Simulation summary

At the PBEsol level, a neutral Li-on-Na antisite in NaLiTa2O6 (R3) (40-atom cell, from the pure elements) shows a defect formation energy of -0.26 eV.